Computed values

NbV3Mo2Si4 (space group Amm2, no. 38) was studied in vdW-DF (remark: doubtful: it includes the strain energy of another functional's geometry), where its ΔH_mix relative to Nb2MoSi2 (P4/mbm) and V2MoSi2 (P4/mbm) equals 12.70 meV/atom.